Calculations on an O atom (neighbours Ga at 1.82 Å (which has 4 O), Zn at 1.92 Å (4 O), In at 2.14 Å (6 O); 3.97 Å from the defect) at interstitial H (charge -1; as H on metal; nearest metals Zn at 1.7 Å, In at 1.8 Å, Zn at 2.9 Å, In at 3.2 Å and Ga at 3.3 Å) in a-InGaZnO4 (low density, 4.75 g/cc) with HSE06 on r2SCAN geometries (remark: such values missed their lab check; a learned potential made the glass; usually not the lowest form at this charge) yield a ¹⁷O quadrupole coupling constant (C_Q) of 5.40 MHz and an asymmetry parameter of the nuclear quadrupole interaction of 0.24.